rhombohedral PdNi3 in No. 166
functional: DFT-PBEsol
single-crystal elastic constant C12: 157.4 GPa
single-crystal elastic constant C13: 133.9 GPa
single-crystal elastic constant C33: 380.1 GPa
single-crystal elastic constant C44: 83.37 GPa
max. atomic spin moment m_s: 0.711 μ_B
ν_VRH: 0.313

rhombohedral YFeGe2 in No. 166
functional: DFT-PBEsol
remark: not the ground state
single-crystal elastic constant C12: 80.26 GPa
single-crystal elastic constant C13: 63.31 GPa
single-crystal elastic constant C33: 143.6 GPa
single-crystal elastic constant C44: 68.28 GPa
max. atomic spin moment m_s: 0.733 μ_B
ν_VRH: 0.326